HSE06 gives a nanosheet of BiSbTe₃ (180°-twisted bilayer, Te-on-Te stacking) (remark: doubtful) an ionization potential of 5.1 eV. PET-OMAD-S (machine-learned potential) gives ordered Na₀.₅Li₀.₅Te in P3m1 an energy of formation of -0.7 eV per atom.